Simulation summary

[PET-OMAD-S (machine-learned potential)] Zr₂Ti₃Nb [P6̄m2] (remark: doubtful: the cell and its end members may not have kept one structure): enthalpy of mixing ΔH_mix from the P6̄m2 end members ZrTi₂ and ZrNb₂ = 7.464 meV/atom